First-principles data

1. Hg0.6875Mg0.3125Se/CdSe on GaSb(001): HSE06 + SOC electron barrier from the first layer into the second 0.479 eV, hole barrier from the first layer into the second 0.202 eV, calculated first layer's gap 0.707 eV, calculated second layer's gap 1.388 eV